HISS predicts that the Pt_Si–F_i complex in elemental silicon-I (net spin moment: 0 μB for charge +1, 1 μB for charge 0, metastable defect configuration for charge 0) (remark: it has rearranged away from the named sites; such values missed their lab check) has a photon energy of vertical emission on electron capture at charge +1, if radiative of 0.29 eV, a vertical photoionisation energy for electron release from charge state 0 of 0.48 eV, a photon energy of vertical emission on hole capture at charge 0, if radiative of 0.94 eV and a vertical absorption energy for exciting a valence band electron to the defect at charge +1 of 1.13 eV. DD-r2SCAN gives the Y_Al–V_O complex in sapphire (aluminium oxide) (net spin moment: 0 μB for charge +2, 1 μB for charge +1, metastable defect configuration for charge +2) (remark: such values missed their lab check) a photon energy of vertical emission on electron capture at charge +2, if radiative of 4.41 eV, a vertical photoionisation energy for electron release from charge state +1 of 7.32 eV, a photon energy of vertical emission on hole capture at charge +1, if radiative of 2.83 eV and a vertical absorption energy for exciting a valence band electron to the defect at charge +2 of 5.74 eV. DD-r2SCAN predicts that Zn on Y's site in cubic Y2O3 (Ia-3) (on the Y site with 6 O neighbours at a mean 2.28 Å, net spin 3 μB at charge +2 and 2 μB at charge +1, in a metastable form at charge +2) (remark: the same atoms are lower as another defect; such values missed their lab check) has a photon energy of vertical emission on electron capture at charge +2, if radiative of 4.66 eV. HISS predicts that Li on Ga's site next to Sc on Ga's site in wurtzite GaN (P63mc) (net spin 2 μB at charge 0 and 1 μB at charge -1) (remark: the spin is unsure; such values missed their lab check) has a photon energy of vertical emission on electron capture at charge 0, if radiative of 2.18 eV, a vertical photoionisation energy for electron release from charge state -1 of 3.82 eV, a photon energy of vertical emission on hole capture at charge -1, if radiative of 0.24 eV and a vertical absorption energy for exciting a valence band electron to the defect at charge 0 of 1.88 eV. HSE gives Ge on Si's site next to a vacancy of C in 4H-SiC (P63mc) (on the hexagonal site of Si and the quasi-cubic site of C, net spin 0 μB at charge +2 and 1 μB at charge +1) (remark: such energies were too low in their lab check) a photon energy of vertical emission on electron capture at charge +2, if radiative of 0.97 eV, a vertical photoionisation energy for electron release from charge state +1 of 2.10 eV, a photon energy of vertical emission on hole capture at charge +1, if radiative of 1.04 eV and a vertical absorption energy for exciting a valence band electron to the defect at charge +2 of 2.17 eV. HSE gives the Li_Zn–Li_Zn complex in monoclinic indium gallium zinc oxide (InGaZnO4) (P2/m) (ordered cations, spin moment of 1 μB in the +1 charge state and 0 μB in the 0 charge state) (remark: such energies were too low in their lab check) a photon energy of vertical emission on electron capture at charge +1, if radiative of 1.34 eV and a vertical absorption energy for exciting a valence band electron to the defect at charge +1 of 1.68 eV. HSE predicts that an Os_Ti center in rutile titanium(IV) oxide (M_tot = 1 μ_B at q = +3, M_tot = 2 μ_B at q = +2) (remark: depends on the cell's size; such energies were too low in their lab check) has a photon energy of vertical emission on electron capture at charge +3, if radiative of 1.48 eV and a vertical photoionisation energy for electron release from charge state +2 of 3.02 eV. HISS predicts that a H_i center in h-boron nitride (P6_3/mmc) (M_tot = 0 μ_B at q = +1, M_tot = 1 μ_B at q = 0) (remark: one charge is never the lowest (negative U); such values missed their lab check) has a photon energy of vertical emission on electron capture at charge +1, if radiative of 0.62 eV, a vertical photoionisation energy for electron release from charge state 0 of 5.66 eV, a photon energy of vertical emission on hole capture at charge 0, if radiative of 0.60 eV and a vertical absorption energy for exciting a valence band electron to the defect at charge +1 of 5.64 eV. DD-r2SCAN predicts that the Sn_Hf–H_i complex in m-hafnium dioxide (net spin moment: 1 μB for charge 0, 0 μB for charge -1, metastable defect configuration for charge 0) (remark: one charge is never the lowest (negative U); it has rearranged away from the named sites; such values missed their lab check) has a photon energy of vertical emission on electron capture at charge 0, if radiative of 1.46 eV and a vertical photoionisation energy for electron release from charge state -1 of 5.15 eV. HSE gives the B_Ge–V_Ge complex in diamond-cubic germanium (M_tot = 0 μ_B at q = -1, M_tot = 1 μ_B at q = -2) (remark: the spin is unsure; the pair isn't bound at some charges; depends on the cell's size; such energies were too low in their lab check) a photon energy of vertical emission on electron capture at charge -1, if radiative of 0.28 eV, a vertical photoionisation energy for electron release from charge state -2 of 0.43 eV, a photon energy of vertical emission on hole capture at charge -2, if radiative of 0.36 eV and a vertical absorption energy for exciting a valence band electron to the defect at charge -1 of 0.51 eV. HSE gives a Ni_Sn center in cassiterite (tin(IV) oxide) (M_tot = 1 μ_B at q = +1, M_tot = 0 μ_B at q = 0) (remark: such energies were too low in their lab check) a photon energy of vertical emission on electron capture at charge +1, if radiative of 1.42 eV and a vertical absorption energy for exciting a valence band electron to the defect at charge +1 of 1.44 eV. r²SCAN predicts that interstitial C in monoclinic ZrO2 (P21/c) (net spin 1 μB at charge -3 and 0 μB at charge -4, in a metastable form at charge -3) (remark: one charge is never the lowest (negative U); the same atoms are lower as another defect; such energies were too low in their lab check) has a photon energy of vertical emission on electron capture at charge -3, if radiative of 0.16 eV and a vertical photoionisation energy for electron release from charge state -4 of 2.57 eV. HSE predicts that a Rh_Ga center in monoclinic gallia (Ga site in a shell of 6 O, mean radius 2.00 Å, charge states +1 and 0 with net moments of 1 μB and 0 μB respectively) (remark: the host also self-traps holes; such energies were too low in their lab check) has a photon energy of vertical emission on hole capture at charge 0, if radiative of 0.77 eV and a vertical absorption energy for exciting a valence band electron to the defect at charge +1 of 2.28 eV. DD-r2SCAN gives an Ir_C center in cubic carbon (C) (Fd-3m) (M_tot = 1 μ_B at q = 0, M_tot = 0 μ_B at q = -1) (remark: such values missed their lab check) a photon energy of vertical emission on electron capture at charge 0, if radiative of 0.81 eV, a vertical photoionisation energy for electron release from charge state -1 of 1.29 eV, a photon energy of vertical emission on hole capture at charge -1, if radiative of 4.29 eV and a vertical absorption energy for exciting a valence band electron to the defect at charge 0 of 4.78 eV. DD-r2SCAN gives a B_i center in α-quartz silicon(IV) oxide (P3_221) (net spin moment: 0 μB for charge +1, 1 μB for charge 0, metastable defect configuration for charge +1) (remark: one charge is never the lowest (negative U); such values missed their lab check) a photon energy of vertical emission on electron capture at charge +1, if radiative of 2.53 eV, a vertical photoionisation energy for electron release from charge state 0 of 5.88 eV, a photon energy of vertical emission on hole capture at charge 0, if radiative of 4.71 eV and a vertical absorption energy for exciting a valence band electron to the defect at charge +1 of 8.05 eV. HISS predicts that a Ti_Al center in rhombohedral lanthanum aluminum oxide (R-3c) (M_tot = 0 μ_B at q = +1, M_tot = 1 μ_B at q = 0) (remark: such values missed their lab check) has a photon energy of vertical emission on electron capture at charge +1, if radiative of 0.75 eV, a vertical photoionisation energy for electron release from charge state 0 of 3.03 eV, a photon energy of vertical emission on hole capture at charge 0, if radiative of 3.13 eV and a vertical absorption energy for exciting a valence band electron to the defect at charge +1 of 5.41 eV.